orthorhombic Hf3Nb5N8 [Pmm2] by PET-OMat-S (machine-learned potential) => incompressibility 295 GPa